Computed values

wurtzite AlN doped with 16.7% B on the cation sites ((0001) film at -3% biaxial strain, one quasi-random Al40B8N48 cell, uniform polarization reversal through the layered hexagonal structure) was studied in HSE06 on r2SCAN+rVV10 geometries (remark: not checked against measurements), where its barrier height for polarization switching equals 471.5 meV per formula unit.

Sr-doped polar orthorhombic ZrO$_{2}$ (Pca2₁) with Sr on 3.12% of cation sites and charge-compensating vacancies on 1.56% of O sites ((111) film at +2% biaxial strain, one quasi-random Zr31SrO63 cell, uniform polarization reversal with the polar and spacer layers swapping roles) was studied in DFT (PBEsol) (remark: not checked against measurements), where its barrier height for polarization switching equals 29.6 meV per formula unit, its E$_{reversed}$ − E$_{initial}$ (dopants fixed in place) equals 12.0 meV per formula unit and its ½ΔP on switching, c-axis component equals 44.7 μC/cm².

wurtzite Al0.67Sc0.33N with B on 16.7% of the cation sites ((0001) film at 0% biaxial strain, one quasi-random Al24Sc16B8N48 cell, lowest unconstrained path found for polarization reversal in 48 formula units) was studied in DFT-LDA (remark: not checked against measurements), where its barrier height for polarization switching equals 58.3 meV per formula unit.

Within r2SCAN meta-GGA, polar orthorhombic (Pca21) ZrO2 with Ti on 6.25% of the cation sites ((111) film at -1% biaxial strain, one quasi-random Zr30Ti2O64 cell, uniform polarization reversal through the tetragonal structure) (remark: not checked against measurements) is found to have a barrier height for polarization switching of 31.6 meV per formula unit, an E$_{reversed}$ − E$_{initial}$ (dopants fixed in place) of 0.1 meV per formula unit and a ½ΔP on switching, c-axis component of 52.7 μC/cm².